Simulation summary

1. tetragonal Al4CN2O (I-42m), neutral N on the C site (NC), 40-atom cell: DD-RSH-CAM calculated energy gap between occupied and unoccupied states 0.000 eV
2. kesterite copper zinc tin selenide, Cd-for-Cu substitution (CdCu) (site 1 of 2), 1 in 8: DFT-HSE06 calculated energy gap between occupied and unoccupied states 0.000 eV
3. triclinic In7PAsSb5 (P1), neutral As on the Sb site (AsSb) (site 3 of 5), 28-atom cell: DFT-HSE06 calculated energy gap between occupied and unoccupied states 0.100 eV
4. monoclinic SiSSe (C2/m), As-for-S substitution (AsS), 6.25% As: DFT (LDA) calculated energy gap between occupied and unoccupied states 0.432 eV
5. monoclinic H4CoO2Br2 (C2/m), neutral H vacancy defect (VH), 27-atom cell: DFT-r2SCAN calculated energy gap between occupied and unoccupied states 0.294 eV
6. monoclinic NiWO4 (nickel tungsten oxide) (P2/c), Ga-for-W substitution (GaW), 1 in 4: DFT-r2SCAN (remark: not the ground state) calculated energy gap between occupied and unoccupied states 0.079 eV
7. monoclinic Ga5InSb6 (P2), Sn-for-Sb substitution (SnSb) (next to 3 Ga and 1 In), 1 in 12: DFT-PBEsol calculated energy gap between occupied and unoccupied states 0.000 eV
8. hexagonal Co12Zr2Si7 (P-6): DFT-HSE06 calculated energy gap between occupied and unoccupied states 0.000 eV
9. β-tungsten silicide, S-for-Si substitution (SSi), 16.7% S: BEEF-vdW calculated energy gap between occupied and unoccupied states 0.000 eV
10. rhombohedral NaGeCl3 (R3c), neutral Cl vacancy defect (VCl), 30-atom cell: r2SCAN50 calculated energy gap between occupied and unoccupied states 4.665 eV, total spin magnetic moment of the cell 1 μ_B, highest spin moment of any atom 0.369 μ_B
11. rhombohedral ordered Cd0.625Zn0.375Se0.75Te0.25 (R3m), Mg-for-Zn substitution (MgZn) (site 1 of 3), 1 in 9: DFT (LDA) calculated energy gap between occupied and unoccupied states 0.000 eV
12. Ga2Se2Te (I41md), Ti substituting for Ga, 1 in 16: DFT-HSE06 calculated energy gap between occupied and unoccupied states 1.986 eV, total spin magnetic moment of the cell 1 μ_B, highest spin moment of any atom 0.897 μ_B
13. Mg2Hg5Te7 (Cm), In substituting for Hg (site 1 of 5), 1 in 15: DFT-r2SCAN calculated energy gap between occupied and unoccupied states 0.000 eV
14. wolframite-type scandium orthotantalate, C-for-O substitution (CO) (next to 2 Sc and 1 Ta), 1 in 16: HISS calculated energy gap between occupied and unoccupied states 3.180 eV, total spin magnetic moment of the cell 2 μ_B, highest spin moment of any atom 1.116 μ_B
15. trigonal Sn2HfS3Se3 (P3m1), Sb-for-S substitution (SbS) (site 2 of 3), 1 in 12: rev-vdW-DF2 calculated energy gap between occupied and unoccupied states 0.000 eV
16. rhombohedral Ba2KO6I (R-3), neutral F at an interstitial site (F_i), 30-atom cell: SCAN0 calculated energy gap between occupied and unoccupied states 3.981 eV, total spin magnetic moment of the cell 1 μ_B, highest spin moment of any atom 0.563 μ_B
17. rhombohedral Mo3Se4 (R-3), B-for-Se substitution (BSe) (3-fold site), 1 in 16: r2SCAN+D3(BJ)-ATM calculated energy gap between occupied and unoccupied states 0.000 eV
18. ReWS4, 2D form: HISS+SOC calculated energy gap between occupied and unoccupied states 0.750 eV
19. trigonal InCdRbCl6 (P312), neutral Cl self-interstitial (Cl_i), 27-atom cell: AM05 calculated energy gap between occupied and unoccupied states 0.728 eV
20. Sn4PtS10 (P-3m1), Sb substituting for S (site 3 of 5), 1 in 30: HSE06+D3(BJ) calculated energy gap between occupied and unoccupied states 0.000 eV
21. delafossite CuGaO2 (R-3m), V substituting for Ga, 25% V: TASK calculated energy gap between occupied and unoccupied states 0.475 eV
22. In5Ga2P3As4 (Cm), neutral In vacancy (site 3 of 5), 42-atom cell: r2SCANh calculated energy gap between occupied and unoccupied states 0.000 eV, total spin magnetic moment of the cell 1 μ_B, highest spin moment of any atom 0.167 μ_B
23. stannite HgCu2SiTe4, Sn-for-Te substitution (SnTe), 1 in 16: DFT-HSE06 calculated energy gap between occupied and unoccupied states 0.000 eV
24. monoclinic PtTeCl2 (P21/m), Sb-for-Pt substitution (SbPt), 1 in 8: B3LYP calculated energy gap between occupied and unoccupied states 1.053 eV, total spin magnetic moment of the cell 1 μ_B, highest spin moment of any atom 0.168 μ_B